First-principles data

* Ti-Zn-Rh compound Ti4ZnRh in P4/nmm: BLYP density of states within about 0.4 eV of the Fermi energy 0.800 states/eV per atom
* Co-Ni-Al compound CoNiAl3 in Imm2, (100) plane strained biaxially by +0.5%: PET-OMat-S (machine-learned potential) volume 13 Å³ per atom
* CaYB2S6 in R-3: r2SCAN volume 23 Å³ per atom
* Hf4Ga2GeC in P-3m1: WC density of states within about 0.2 eV of the Fermi energy 0.627 states/eV per atom
* Pd-Cu-Au compound PdCu3Au in Cm, external pressure of 12 GPa: r²SCAN-L density of states within about 0.2 eV of the Fermi energy 0.305 states/eV per atom
* Ni-Sn compound Ni3Sn in I4/mmm: HSE06 density of states within about 0.2 eV of the Fermi energy 0.359 states/eV per atom, average electron speed at the Fermi level 7.001 10⁵ m/s
* strontium tin selenide Sr3SnSe in Pm-3m: vdW-DF2 vL (polycrystal) 3.514 km s⁻¹, transverse sound velocity vt of the polycrystalline aggregate 2.003 km s⁻¹, elastic-constant Debye temperature TD 191.2 K
* titanium tungsten oxide TiWO5 in Cm: PET-OMat-S (machine-learned potential) (remark: without LO-TO splitting) highest phonon wavenumber at q = 0 (without LO–TO splitting) 825 1/cm
* lanthanum thallium sulfide LaTlS2 in Imma: r2SCAN mh* (harmonic average over directions) 0.679 m_e, configurational energy (R-3m ordering taken as zero) 119.2 meV atom⁻¹
* barium zirconium titanium oxide Ba3ZrTi2O9 in Pmm2, external pressure of 1.5 GPa: r2SCAN maximum first-shell Zr–neighbour separation r_max 2.133 Å, volume strain εV -1.026 %
* rhombohedral S in R-3, at 1.5 GPa: LDA frequency of the lowest Γ-point optical mode (negative values denote imaginary frequencies) 136.8 1/cm
* cesium rubidium sodium arsenide CsRbNaAs in P6_3mc, external pressure of 4 GPa: r²SCAN+D3(BJ)-ATM (remark: doubtful) mh* (harmonic average over directions) 3.820 m_e
* W-Ir-Rh compound W6IrRh in Pm-3: PBEsol formation enthalpy 0.0 eV per atom
* Ca2CrO3I in P4/nmm: rVV10 net spin moment 0.4 μB/atom
* molybdenum chromium carbide Mo2Cr3C2 in C2/m, uniaxial [100] strain of +1.2%: AM05 (remark: doubtful: the average over energy may be far from the value at the Fermi level itself, and can even change the other way) density of states within about 0.2 eV of the Fermi energy 0.693 states/eV per atom
* CrNi5C2N2 in Cm: MS-B86bl density of states within about 0.2 eV of the Fermi energy 0.539 states/eV per atom
* wurtzite-stannite MgCu2SiS4, (100) plane strained biaxially by +0.75%: r2SCAN mh* (harmonic average over directions) 0.941 m_e, elastic strain energy 0.687 meV atom⁻¹, average in-plane normal stress (+ tensile, − compressive) 0.910 GPa
* C2H12F6N6Ti in C2/m, (001) biaxial strain, ε∥ = +2.4%, ε⊥ = 0: r²SCAN+rVV10 elastic strain energy 2.900 meV atom⁻¹, average in-plane normal stress (+ tensile, − compressive) 1.907 GPa
* holmium potassium selenide HoKSe2 in R-3m: PET-OMat-S (machine-learned potential) frequency of the lowest Γ-point optical mode (negative values denote imaginary frequencies) 87.76 1/cm
* gamma-nitrogen (N): G0W0+BSE Eb^exc of the direct-exciton ground state 6.074 eV, lowest bright exciton energy 12.19 eV, real part of the complex refractive index at 589 nm with excitonic effects 1.302; vs experiment: N2 (solid): refractive index 1.22 (4 K)
* Co4Ga3Pb in P4/mmm: r2SCAN density of states within about 0.2 eV of the Fermi energy 0.467 states/eV per atom, spin polarization around the Fermi energy -15.45 %, largest atomic spin magnetic moment 0.868 μ_B
* silver copper zirconium selenide AgCu2ZrSe4 in I-42m: r2SCAN calculated band-gap energy 0.0 eV
* Ta-Pd compound Ta3Pd2 in I4/mmm, (100) plane strained biaxially by -1.5%: LAK density of states within about 0.2 eV of the Fermi energy 0.656 states/eV per atom
* sodium praseodymium ruthenium hydride NaPrRuH6 in P4/nmm: HSE06 net spin moment 0.2 μB/atom
* L12 Ni3Fe in Pm-3m: r2SCAN a 3.514 Å, ρ_calc 8.876 g/cm³, avg. NN distance rNN 2.485 Å, min. NN distance for Ni 2.485 Å; vs experiment: a = 3.55 Å (cP4)
* rubidium cadmium silicide Rb2CdSi in Cmcm: vdW-DF (remark: doubtful: it includes the strain energy of another functional's geometry) formation enthalpy -0.1 eV per atom
* gold indium sulfide AuInS2 in P4_2/m, (001) biaxial strain, ε∥ = +1%, ε⊥ = 0: PBEsol (remark: doubtful: it relaxed to a cell whose proportions differ from the given one's by over 8%) mh* (harmonic average over directions) 1.029 m_e, elastic strain energy 0.091 meV atom⁻¹, average in-plane normal stress (+ tensile, − compressive) 0.103 GPa
* Ir2Ga2Ge in P-3m1: LDA density of states within about 0.2 eV of the Fermi energy 0.358 states/eV per atom
* CoLa2MnO6 in R-3: r2SCAN (remark: doubtful: the run may have ended in a false, metastable or unconverged electronic or spin state) density of states within about 0.2 eV of the Fermi energy 0.442 states/eV per atom, spin polarization around the Fermi energy -100 %
* Nb-Pt compound NbPt in Pmma, shear strain of +1.2% between the [010] and [001] directions: OFR2 density of states within about 0.2 eV of the Fermi energy 0.846 states/eV per atom, average electron speed at the Fermi level 4.111 10⁵ m/s, elastic strain energy 0.537 meV atom⁻¹, σ_shear 0.887 GPa
* Cu-Al compound Cu4Al3 in C2/m: EAM (force field) Voigt–Reuss–Hill shear modulus 54.41 GPa, Hill-averaged Young's modulus 145.4 GPa, Voigt-Reuss-Hill Poisson ratio ν_VRH 0.336, vL (polycrystal) 5.959 km s⁻¹, transverse sound velocity vt of the polycrystalline aggregate 2.962 km s⁻¹, elastic-constant Debye temperature TD 422.8 K
* K2TeBr4I2 in C2/m: HSE06 calculated minimum direct energy gap 2.792 eV, mh* (harmonic average over directions) 1.576 m_e